Formula; Symmetry; Case; Theory; Remark; Result
orthorhombic dinickel silicide (Ni2Si); Pnma, No. 62; F_i, in equilibrium with HF and H2 at 1 bar each, compound phases excluded; RPBE on rescaled r2SCAN geometries; not checked against measurements; "log10 of the solubility in F atoms per host atom (100 °C) -57.6; log10 of the solubility in F atoms per host atom (400 °C) -34.1; log10 of the solubility in F atoms per host atom (800 °C) -23.0"
hexagonal elemental ruthenium (Ru); P6_3/mmc, No. 194; bound vacancy–fluorine pair, equilibrated vacancies, P_HF = P_H2 = 1 bar, provided no compound phase forms; r²SCAN; not checked against measurements; "log10 of the solubility in F atoms per host atom (100 °C) -64.0; log10 of the solubility in F atoms per host atom (400 °C) -37.3; log10 of the solubility in F atoms per host atom (800 °C) -24.8"
tetragonal copper dialuminide (CuAl2); I4/mcm, No. 140; F_i, in equilibrium with HF and H2 at 1 bar each, compound phases excluded; r2SCAN+rVV10 on rescaled r2SCAN geometries; "not checked against measurements; beyond the dilute limit, so only a formal value"; "log10 of the solubility in F atoms per host atom (100 °C) 1.2; log10 of the solubility in F atoms per host atom (400 °C) -1.5"
hexagonal tantalum(III) nitride (TaN); P-62m, No. 189; F_i, in equilibrium with HF and H2 at 1 bar each, compound phases excluded; PBEsol on rescaled r2SCAN geometries; not checked against measurements; "log10 of the solubility in F atoms per host atom (100 °C) -32.2; log10 of the solubility in F atoms per host atom (400 °C) -20.3; log10 of the solubility in F atoms per host atom (800 °C) -14.7"
cubic nickel monoaluminide (NiAl); Pm-3m, No. 221; F_i, in equilibrium with F2 at 1 bar, compound phases excluded; r²SCAN; not checked against measurements; "log10 of the solubility in F atoms per host atom (100 °C) -5.4; log10 of the solubility in F atoms per host atom (400 °C) -4.6; log10 of the solubility in F atoms per host atom (800 °C) -4.1"
Ta; Im-3m; interstitial F, under 1 bar each of HF and H2, if no compound forms; r2SCAN+rVV10 on rescaled r2SCAN geometries; not checked against measurements; "log10 of the solubility in F atoms per host atom (100 °C) -15.1; log10 of the solubility in F atoms per host atom (400 °C) -10.1; log10 of the solubility in F atoms per host atom (800 °C) -7.7"
cubic rhodium aluminide (RhAl); Pm-3m, No. 221; F_i, in equilibrium with F2 at 1 bar, compound phases excluded; r²SCAN; not checked against measurements; "log10 of the solubility in F atoms per host atom (100 °C) -16.0; log10 of the solubility in F atoms per host atom (400 °C) -10.7; log10 of the solubility in F atoms per host atom (800 °C) -8.2"
cubic cobalt monoaluminide (CoAl); Pm-3m, No. 221; F_i, in equilibrium with HF and H2 at 1 bar each, compound phases excluded; RPBE on rescaled r2SCAN geometries; "not checked against measurements; run without spin, though r2SCAN would give the crystal moments"; "log10 of the solubility in F atoms per host atom (100 °C) -60.6; log10 of the solubility in F atoms per host atom (400 °C) -35.4; log10 of the solubility in F atoms per host atom (800 °C) -23.6"
cubic wolfram (W); Im-3m, No. 229; bound vacancy–fluorine pair, equilibrium vacancies, 1 bar F2, compound formation excluded; RPBE on rescaled r2SCAN geometries; not checked against measurements; "log10 of the solubility in F atoms per host atom (100 °C) -36.7; log10 of the solubility in F atoms per host atom (400 °C) -21.6; log10 of the solubility in F atoms per host atom (800 °C) -14.6"
cubic metallic rhodium (Rh); Fm-3m, No. 225; bound vacancy–fluorine pair, equilibrium vacancies, 1 bar F2, compound formation excluded; r²SCAN; not checked against measurements; "log10 of the solubility in F atoms per host atom (100 °C) -14.8; log10 of the solubility in F atoms per host atom (400 °C) -9.1; log10 of the solubility in F atoms per host atom (800 °C) -6.5"
tetragonal Al3Ru2; I4/mmm, No. 139; F_i, in equilibrium with HF and H2 at 1 bar each, compound phases excluded; PBEsol on rescaled r2SCAN geometries; not checked against measurements; "log10 of the solubility in F atoms per host atom (100 °C) -38.5; log10 of the solubility in F atoms per host atom (400 °C) -23.1; log10 of the solubility in F atoms per host atom (800 °C) -15.9"
cubic iridium (Ir); Fm-3m, No. 225; bound vacancy–fluorine pair, equilibrated vacancies, P_HF = P_H2 = 1 bar, provided no compound phase forms; PBEsol on rescaled r2SCAN geometries; not checked against measurements; "log10 of the solubility in F atoms per host atom (100 °C) -67.6; log10 of the solubility in F atoms per host atom (400 °C) -38.9; log10 of the solubility in F atoms per host atom (800 °C) -25.5"